Task: estimate the HSE06 hybrid DFT result for F4 K1 La1 (space group P4/mmm) (remark: doubtful: it includes the strain energy of another functional's geometry).
Answer: formation energy from the elements -3.9 eV atom⁻¹

Q: What does r2SCAN meta-GGA give for Ge2 Mo1 Si2 W1 (space group Amm2)?
A: The volume is 14 Å³ per atom.